Simulation summary

With PBEsol ΔSCF on r2SCAN+rVV10 geometries, we obtain for an F atom (bonded to 2 Zn of the surface) of reacted NF3 (split into NO (with O from the slab, on O) and 3 × F (on Zn)) on (0001) face of wurtzite-structure ZnO after hydroxylation, carrying 5.6 OH bridges per nm² (at a coverage of 0.92/nm²) (remark: not checked against measurements; the slab has an unscreened polarization field; other products may be lower) a core-level F 1s binding-energy shift (relative to F bonded to N in gaseous NF3) of -8.10 eV.
Calculations on an F atom (bonded to C; F-C 1.32 Å; one of 2 alike) of intact adsorbed hexafluoroacetylacetone (enol) on OH-terminated m-HfO2(001) (7.6 bridging OH nm⁻²) (at a coverage of 0.95/nm²) with r2SCAN ΔSCF on r2SCAN+rVV10 geometries (remark: not checked against measurements; at best metastable, as a reacted form is lower) yield a core-level F 1s binding-energy shift (relative to F bonded to C in gaseous Hhfac, F-C 1.35 Å) of -0.77 eV, an initial-state part of the F 1s shift (relative to F bonded to C in gaseous Hhfac, F-C 1.35 Å) of 0.22 eV and a final-state (screening) part of the F 1s shift (relative to F bonded to C in gaseous Hhfac, F-C 1.35 Å) of -0.99 eV.
With RPBE ΔSCF on r2SCAN+rVV10 geometries, we obtain for an F atom (bonded to C, and to Mo of the surface; one of 3 alike) of intact adsorbed hexafluorobutadiene on 0.5 ML O(3-fold hollow)/Mo(110)-(2×1) (at a coverage of 0.89/nm²) (remark: not checked against measurements; a bond of the surface opens) a core-level F 1s binding-energy shift (relative to F bonded to C in gaseous C4F6, F-C 1.31 Å, after adding the adsorbate-free surface's work function) of -3.82 eV.
With HSE06 ΔSCF on r2SCAN geometries, we obtain for a pair made of F at the O position and In at the Sn position (F_{O}–In_{Sn}) in tetragonal SnO (charge 0, atom: F with 3 Sn at 2.32 to 2.36 Å, 1 In at 2.51 Å and 4 O at 2.62 to 2.71 Å, part of the defect) (remark: such values missed their lab check, which had only other elements) a core-level F 1s binding-energy shift (relative to F on O's site at charge +1) of -0.38 eV.
Calculations on an F atom (bonded to 2 Al of the surface) of reacted F2 (split into 2 × F (on Al)) on bare AlN(10-10) (coverage 1.08 per nm²) with r2SCAN ΔSCF on r2SCAN+rVV10 geometries (remark: not checked against measurements; other products may be lower) yield a core-level F 1s binding-energy shift (relative to F bonded to F in gaseous F2) of -5.04 eV, an initial-state part of the F 1s shift (relative to F bonded to F in gaseous F2) of -2.54 eV and a final-state (screening) part of the F 1s shift (relative to F bonded to F in gaseous F2) of -2.50 eV.
With RPBE ΔSCF on r2SCAN+rVV10 geometries, we obtain for an F atom (bonded to C; one of 6 alike) of intact adsorbed hexafluoroacetylacetone (enol) on bare Pd(111) (coverage 0.95 per nm²) (remark: not checked against measurements) a core-level F 1s binding-energy shift (relative to F bonded to C in gaseous Hhfac, a mean over 6 such atoms, after adding the adsorbate-free surface's work function) of -2.19 eV.
Calculations on La on Ca's site next to interstitial H in CaF2 (space group Fm-3m) (charge 0, atom: F with 3 Ca at 2.26 to 2.39 Å and 1 La at 2.40 Å, 2.4 Å from the defect) with PBEsol ΔSCF on r2SCAN geometries (remark: such values missed their lab check, which had only other elements) yield a core-level F 1s binding-energy shift (relative to the perfect crystal) of 0.24 eV.
With HSE06 ΔSCF on r2SCAN geometries, we obtain for a pair made of F at the O position and Sr at the Zr position (F_{O}–Sr_{Zr}) in monoclinic ZrO2 (charge -1, on the O site with 3 Zr at 2.05 to 2.16 Å, atom: F with 2 Zr at 2.09 to 2.23 Å, 1 Sr at 2.31 Å and 3 O at 2.45 to 2.69 Å, part of the defect) (remark: such values missed their lab check, which had only other elements) a core-level F 1s binding-energy shift (relative to F on O's site at charge +1) of -0.68 eV.
Calculations on a pair made of Be at the Si position and F at the C position (Be_{Si}–F_{C}) in 4H-SiC (4H polytype, charge +1, on the C site with 4 Si at 1.89 Å and the Si site with 4 C at 1.89 to 1.90 Å, atom: F with 2 Si at 1.91 to 1.92 Å, part of the defect) with PBEsol ΔSCF on r2SCAN geometries (remark: such values missed their lab check, which had only other elements) yield a core-level F 1s binding-energy shift (relative to F on C's site at charge +1) of 0.20 eV.
With PBEsol ΔSCF on r2SCAN+rVV10 geometries, we obtain for an F atom (in CF2; bonded to C; one of 2 alike) of reacted CF2 (turned into CF3 (with F from the slab, on Si)) on α-cristobalite SiO2(101) with 4.9 F per nm² (coverage 0.61 per nm²) (remark: not checked against measurements; other products may be lower) a core-level F 1s binding-energy shift (relative to F bonded to C in gaseous CF2) of -1.89 eV.